Calculated properties

* phenanthrene (C14H10), at 3 GPa: non-SCC DFTB+LJ (tight binding) (remark: doubtful) electron band mass 7.52 m₀
* La2CCl2 [P-3m1]: DFT (LDA) electron band mass 0.52 m₀